DFT results

At the DFT-r2SCAN level, the 10 non-hydroxyl O atoms (those within 4 Å of the defect) at interstitial H (charge -1; as a hydroxyl; nearest metals Zn at 2.4 Å, Zn at 2.6 Å, In at 2.8 Å, In at 2.8 Å and In at 2.9 Å) in InGaZnO4 in the amorphous state (remark: not checked against measurements; a learned potential made the glass; it may ionize in a larger cell; metals trap two of the electrons, and in HSE06 such forms are almost never as stable as charge +1; without the cell's charged background, about 0.2 eV higher per unit of positive charge) shows a mean initial-state O 1s binding-energy shift (relative to the same atoms without the defect) of 0.00 eV.
According to DFT-r2SCAN, the 12 non-hydroxyl O atoms (those within 4 Å of the defect) at interstitial H (charge +1; as a hydroxyl; nearest metals Zn at 2.3 Å, Zn at 2.6 Å, In at 2.6 Å, In at 2.6 Å and Ga at 2.8 Å) in amorphous In-Ga-Zn oxide (In:Ga:Zn = 5:1:3) (remark: not checked against measurements; a learned potential made the glass; without the cell's charged background, about 0.2 eV higher per unit of positive charge) has a mean initial-state O 1s binding-energy shift (relative to the same atoms without the defect) of 0.03 eV.
According to DFT-r2SCAN, the 10 O atoms (those within 4 Å of the defect) at interstitial H (charge -1; as H on metal; nearest metals Ga at 1.5 Å, Ga at 2.3 Å, Ga at 3.0 Å, Ga at 3.4 Å and Ga at 3.5 Å) in Ga2O3 in the amorphous state (remark: not checked against measurements; a learned potential made the glass; usually not the lowest form at this charge; includes a lasting rearrangement of the glass; without the cell's charged background, about 0.2 eV higher per unit of positive charge) has a mean initial-state O 1s binding-energy shift (relative to the same atoms without the defect) of -0.04 eV.
At the DFT-r2SCAN level, the 10 O atoms (those within 4 Å of the defect) at an O vacancy (charge 0; the missing O was bonded to 1 Ga and 2 Zn; nearest metals Ga at 1.5 Å, Zn at 1.6 Å, Zn at 2.6 Å, Ga at 2.9 Å and Zn at 3.7 Å) in amorphous indium gallium zinc oxide with an atomic ratio of In:Ga:Zn = 1:3:6 (remark: not checked against measurements; a learned potential made the glass; includes a lasting rearrangement of the glass) shows a mean initial-state O 1s binding-energy shift (relative to the same atoms without the defect) of -0.16 eV.
At the DFT-r2SCAN level, the 10 O atoms (those within 4 Å of the defect) at interstitial H (charge -1; as H on metal; nearest metals Zn at 1.6 Å, Zn at 1.9 Å, Zn at 2.6 Å, Ga at 2.8 Å and Zn at 3.2 Å) in amorphous indium gallium zinc oxide with an atomic ratio of In:Ga:Zn = 1:1:2 (remark: not checked against measurements; a learned potential made the glass; usually not the lowest form at this charge; without the cell's charged background, about 0.2 eV higher per unit of positive charge) shows a mean initial-state O 1s binding-energy shift (relative to the same atoms without the defect) of -0.10 eV.
At the DFT-r2SCAN level, the 13 O atoms (those within 4 Å of the defect) at an O vacancy (charge +2; the missing O was bonded to 1 In, 1 Ga and 2 Zn; nearest metals Zn at 2.3 Å, In at 2.7 Å, Zn at 2.7 Å, Ga at 2.9 Å and Ga at 3.3 Å) in amorphous indium gallium zinc oxide with an atomic ratio of In:Ga:Zn = 3:1:2 (remark: not checked against measurements; a learned potential made the glass; without the cell's charged background, about 0.2 eV higher per unit of positive charge) shows a mean initial-state O 1s binding-energy shift (relative to the same atoms without the defect) of 0.06 eV.
At the DFT-r2SCAN level, the 12 O atoms (those within 4 Å of the defect) at interstitial H (charge -1; as H on metal; nearest metals Zn at 1.6 Å, Zn at 1.9 Å, Zn at 2.8 Å, Zn at 3.0 Å and In at 3.1 Å) in amorphous indium gallium zinc oxide with an atomic ratio of In:Ga:Zn = 2:1:3 (remark: not checked against measurements; a learned potential made the glass; the structure isn't a minimum in HSE06; usually not the lowest form at this charge; without the cell's charged background, about 0.2 eV higher per unit of positive charge) shows a mean initial-state O 1s binding-energy shift (relative to the same atoms without the defect) of -0.04 eV.
According to DFT-r2SCAN, the 11 non-hydroxyl O atoms (those within 4 Å of the defect) at interstitial H (charge -1; as a hydroxyl; nearest metals In at 2.6 Å, In at 2.6 Å, In at 2.8 Å, In at 2.9 Å and In at 3.0 Å) in amorphous In-Ga-Zn oxide (In:Ga:Zn = 10:1:1) (remark: not checked against measurements; a learned potential made the glass; it may ionize in a larger cell; metals trap two of the electrons, and in HSE06 such forms are almost never as stable as charge +1; includes a lasting rearrangement of the glass; without the cell's charged background, about 0.2 eV higher per unit of positive charge) has a mean initial-state O 1s binding-energy shift (relative to the same atoms without the defect) of -0.07 eV.
At the DFT-r2SCAN level, the 11 O atoms (those within 4 Å of the defect) at an O vacancy (charge +2; the missing O was bonded to 1 In and 3 Zn; nearest metals Zn at 1.8 Å, Zn at 2.7 Å, In at 3.1 Å, Zn at 3.5 Å and Ga at 3.6 Å) in amorphous indium gallium zinc oxide with an atomic ratio of In:Ga:Zn = 2:1:2 (remark: not checked against measurements; a learned potential made the glass; includes a lasting rearrangement of the glass; without the cell's charged background, about 0.2 eV higher per unit of positive charge) shows a mean initial-state O 1s binding-energy shift (relative to the same atoms without the defect) of -0.28 eV.
According to DFT-r2SCAN, the 14 O atoms (those within 4 Å of the defect) at an O vacancy holding one H (charge -1; as H on metal; the missing O was bonded to 1 In and 3 Zn; nearest metals Zn at 1.6 Å, Zn at 1.8 Å, In at 2.0 Å, Zn at 2.1 Å and Zn at 3.5 Å) in amorphous indium gallium zinc oxide with an atomic ratio of In:Ga:Zn = 1:1:4 (remark: not checked against measurements; a learned potential made the glass; it may ionize in a larger cell; metals trap two of the electrons, and in HSE06 such forms are almost never as stable as charge +1; without the cell's charged background, about 0.2 eV higher per unit of positive charge) has a mean initial-state O 1s binding-energy shift (relative to the same atoms without the defect) of 0.01 eV.
At the DFT-r2SCAN level, the 11 O atoms (those within 4 Å of the defect) at an O vacancy (charge +2; the missing O was bonded to 3 In and 1 Zn; nearest metals In at 2.2 Å, In at 2.6 Å, Zn at 2.7 Å, In at 2.7 Å and In at 3.3 Å) in amorphous indium gallium zinc oxide with an atomic ratio of In:Ga:Zn = 2:1:1 (remark: not checked against measurements; a learned potential made the glass; includes a lasting rearrangement of the glass; without the cell's charged background, about 0.2 eV higher per unit of positive charge) shows a mean initial-state O 1s binding-energy shift (relative to the same atoms without the defect) of 0.26 eV.
According to DFT-r2SCAN, the 12 O atoms (those within 4 Å of the defect) at an O vacancy holding one H (charge +1; as H on metal; the missing O was bonded to 3 Ga; nearest metals Ga at 1.8 Å, Ga at 1.8 Å, Ga at 2.2 Å, Ga at 3.5 Å and Ga at 3.9 Å) in amorphous In-Ga oxide (In:Ga = 1:5) (remark: not checked against measurements; a learned potential made the glass; without the cell's charged background, about 0.2 eV higher per unit of positive charge) has a mean initial-state O 1s binding-energy shift (relative to the same atoms without the defect) of 0.29 eV.